Calculations on the (100) surface of CuTa2O6 [Imm2] (8.5 Å film) with HSEsol yield an ionization potential (IP) of 8.09 eV.

With DFT-r2SCAN, we obtain for MnFeS3 [P21/m] a total magnetic moment per atom of 1.40 μ_B/atom.

Calculations on B substituting for Ge (site 9 of 12) in SnGe12Si3 [Pm] (1 in 24) with DFT-r2SCAN yield a unit cell dimension a of 6.918 Å, a b-axis lattice constant of 3.942 Å, a lattice constant c of 13.23 Å, a ⟨d_NN⟩ (dopant site, 4-fold coordination) of 2.146 Å and a relative change in mean atomic volume of -3.135 %.

Calculations on Y6GaTe5 [C2/m] with PET-OMat-S (machine-learned potential) yield a heat of formation of -1.28 eV/atom.

Calculations on triclinic Ga7In2BN10 [P1] with PET-OMat-S (machine-learned potential) yield a K_0 of 164 GPa.

Calculations on tetragonal Zr6C2N [P42/mnm] with DFT-PBEsol yield an atomic volume of 16.3 Å^3/atom.

With DFT-r2SCAN, we obtain for Hg substituting for In in Y4Zn3In [R-3m] (1 in 4) an energy of substitution of 0.09 eV.

With DFT-r2SCAN, we obtain for trigonal ordered Mg4.75Cd0.25Au3 [P312] (remark: doubtful) a density of states within about 0.4 eV of the Fermi energy of 0.314 states/eV per atom.

With DFT-r2SCAN, we obtain for the (100) surface of PtNi2Ga [I-4m2] (7.5 Å film) an average nearest-neighbor distance of 2.508 Å, a height difference between the highest and lowest nuclei in the film of 5.741 Å and a closest atom–atom distance of 2.461 Å.

With DFT-HSE06, we obtain for a cubic RhMnTe(110) slab [F-43m] (6.4 Å thick film) a total magnetic moment per atom of 1.35 μ_B/atom.

With DFT-PBEsol, we obtain for rhombohedral Co4RhIr3 [R3m] a heat of formation of 0.08 eV/atom.

Calculations on a cubic BiAuPd2(110) slab [Fm-3m] (9.3 Å thick film) with DFT-PBEsol (remark: doubtful) yield a density of states within about 0.2 eV of the Fermi energy of 0.463 states/eV per atom.